Q: What does HISS give for hexagonal Pt$_2$AuCu [P6$_3$/mmc]?
A: The density of states within about 0.4 eV of the Fermi energy is 0.327 states/eV per atom.

Task: estimate the r2SCAN result for an iodine atom occupying a tellurium lattice site in tetragonal CrPd$_5$Te [P4/mmm] (1/4 substitution) (remark: not the ground state).
Answer: density of states within about 0.4 eV of the Fermi energy 0.823 states/eV per atom, spin polarization ratio near the Fermi energy 58.04 %, cell spin magnetic moment 16.03 Bohr magnetons and largest on-site spin moment 3.664 Bohr magnetons